DFT results

| Compound | Symmetry | Theory | GH [GPa] | Hill-averaged Young's modulus [GPa] | C11 [GPa] | C12 [GPa] | C13 [GPa] | C33 [GPa] |
|---|---|---|---|---|---|---|---|---|
| B₂Nb₄SeTi | P-6m2 | MACE-MPA-0 (machine-learned potential) | 45.95 | 124.9 | 211.2 | 123.7 | 108.1 | 232.2 |
| Bi2S2Se | R-3m | PET-OMAD-S+D3(BJ) (machine-learned potential) | 23.27 | 59.72 | 85.87 | 29.13 | 33.66 | 56.04 |